| compound | system | theory | remark | reaction barrier referenced to the separately adsorbed reactants [eV] |
|---|---|---|---|---|
| step SiCl* + H* → HCl* + Si* on the (0001) facet of Ru | - | rev-vdW-DF2 | this method missed its lab check; probably too high; only an estimate, as no saddle converged | 2.03 |
| surface reaction NCHO* + O* ⟶ NCO* + OH* on the Cu(111) slab | - | r2SCAN+rVV10//rev-vdW-DF2 | the same calculation in rev-vdW-DF2 missed its lab check | 1.37 |
| the reaction W(OH)Cl4* + H* → WCl4* + H2O* on Si-terminated tetragonal WSi2(112) | - | RPBE//rev-vdW-DF2 | the surface itself rearranges; a lower path, on which other bonds change too, may exist; a much lower path may exist; only an estimate, as no saddle converged; a reactant or product has no intact minimum; further bonds break past the saddle | 2.99 |
| the reaction Ir(Me-amd)* + H* → Ir* + HMe-amd* on Si-terminated IrSi(011) (axes b < a < c) | HMe-amd: N,N'-dimethylacetamidine, Me-amd: N,N'-dimethylacetamidinate | optB88-vdW//rev-vdW-DF2 | the same calculation in rev-vdW-DF2 missed its lab check; the saddle is only one stage's, and another may be higher; a lower minimum lies just before the saddle; DFT didn't follow the whole path | 1.00 |
| the reaction RuHCl(CO)3* + H* → RuCl(CO)3* + H2* on Al-terminated RuAl(100) | - | optB88-vdW//rev-vdW-DF2 | the same calculation in rev-vdW-DF2 missed its lab check | 1.25 |
| surface reaction C2H5* + O* ⟶ C2H4* + OH* on the Ir(211) slab | - | r2SCAN+rVV10//rev-vdW-DF2 | the same calculation in rev-vdW-DF2 missed its lab check | 1.50 |
| elementary step *Si3H8 + *F → *SiH3SiH2SiH2 + *HF on the Si-terminated RhSi(011) surface (MnP structure, b < a < c) | - | rev-vdW-DF2 | this method missed its lab check; only an estimate, as no saddle converged | 1.42 |
| the reaction H2O* + O* → 2 OH* on Al/Co-terminated CoAl(110) | - | RPBE//rev-vdW-DF2 | a lower minimum lies just before the saddle | 0.04 |
| the reaction Ni(EtCp)* + H* → Ni* + EtCpH* on Si-terminated NiSi2(111) | EtCpH: 1-ethylcyclopentadiene | RPBE//rev-vdW-DF2 | the path may rise further; only an estimate, as no saddle converged | 1.30 |
| surface reaction WHOCl3* + H* ⟶ WOCl3* + H2* on the W(110) slab | - | r2SCAN+rVV10//rev-vdW-DF2 | the same calculation in rev-vdW-DF2 missed its lab check; the barrier may be far too high, as the path may not begin at the reactant's lowest pose; only an estimate, as no saddle converged | 0.92 |
| surface reaction CHCHC(CHC)CHC* + O* ⟶ CCHC(CHC)CHC* + OH* on the Ni(111) slab | - | rev-vdW-DF2 | this method missed its lab check | 1.33 |
| surface reaction CH3CH(CH)NC(CH3)NCH(CH)CH3* + O* ⟶ CH3CH(C)NC(CH3)NCH(CH)CH3* + OH* on the Co(0001) slab | - | RPBE//rev-vdW-DF2 | - | 1.30 |
| Langmuir–Hinshelwood reaction between Al(N(CH3)2)3* and ScI3* yielding Al(N(CH3)2)3I* and ScI2* on the Al/Sc-terminated Al3Sc(111) slab | - | RPBE//rev-vdW-DF2 | - | 1.31 |
| the reaction Al(CH3CH(CH2)CH3)3Cl* + Ir(CO)3* → Al(CH3CH(CH2)CH3)2Cl* + Ir(CH3CH(CH2)CH3)(CO)3* on Al/Ir-terminated IrAl(110) | - | r2SCAN+rVV10//rev-vdW-DF2 | the same calculation in rev-vdW-DF2 missed its lab check; a bond is so stretched that an adsorbate may be little more than its pieces; the barrier may be far too high, as the path may not begin at the reactant's lowest pose; the path may not begin at the reactant's pose | 1.58 |
| reaction of adsorbed H2 with adsorbed Cl to give adsorbed HCl and adsorbed H on the Si-terminated (112) surface of tetragonal MoSi2 | - | r2SCAN+rVV10//rev-vdW-DF2 | the same calculation in rev-vdW-DF2 missed its lab check | 1.18 |
| the reaction CH2CH* + O* → CH2C* + OH* on Pt(111) | - | rev-vdW-DF2 | this method missed its lab check | 1.37 |
| TiBr2* + H* → TiBr* + HBr* over the Al-terminated γ-TiAl (110) surface | - | rev-vdW-DF2 | this method missed its lab check | 2.48 |
| bimolecular surface step on Al/Ni-terminated NiAl(110) that takes Ni(tmeda)Cl2* + Al(C2H5)3* to Ni(tmeda)Cl* + Al(C2H5)3Cl* | tmeda: tetramethylethylenediamine | rev-vdW-DF2 | this method missed its lab check; only an estimate, as no saddle converged; further bonds break past the saddle | 0.47 |
| formation of Hhfac* and HCOO* from hfac* and HCOOH* on Rh(211) | Hhfac: hexafluoroacetylacetone (enol), hfac: hexafluoroacetylacetonate | RPBE//rev-vdW-DF2 | the top lies below the separated reactants or products | -0.21 |
| reaction H2* + F* → HF* + H* on Si-terminated C49-TiSi2(021) (axes a < c < b) | - | optB88-vdW//rev-vdW-DF2 | the same calculation in rev-vdW-DF2 missed its lab check | 1.25 |
| elementary step PtF* + H* → HF* + Pt* on PtSi(011) with Si termination (axis order b < a < c) | - | rev-vdW-DF2 | this method missed its lab check | 1.32 |
| the reaction CH3C(CH3)N* + O* → CH3C(CH2)N* + OH* on Mo(111) | - | r2SCAN+rVV10//rev-vdW-DF2 | the same calculation in rev-vdW-DF2 missed its lab check | 0.82 |
| surface step MoF6* + Si* ⟶ MoF5* + SiF* on Mo5Si3(110) terminated by Si | - | optB88-vdW//rev-vdW-DF2 | the same calculation in rev-vdW-DF2 missed its lab check; the saddle is only one stage's, and another may be higher; DFT didn't follow the whole path | 0.41 |
| surface reaction AlH(CH3)2I* + TiI3* ⟶ Ti(CH3)I3* + AlH(CH3)I* on the Al-terminated Al3Ti(110) slab | - | rev-vdW-DF2 | this method missed its lab check; a bond is so stretched that an adsorbate may be little more than its pieces | 0.61 |
| TaF* + H* → Ta* + HF* on an Al-terminated Al3Ta(110) slab | - | RPBE//rev-vdW-DF2 | the saddle is only one stage's, and another may be higher; DFT didn't follow the whole path | 2.01 |